Computed values

scheelite-type calcium selenate, in the unit cell of CaMoO4
functional: HSE06@PBE
calculated bandgap: 5.50 eV

ZnAg2Sc (Fm-3m)
functional: RPA@r2SCAN
remark: doubtful: it includes the strain energy of another functional's geometry
ΔHf: -0.20 eV atom⁻¹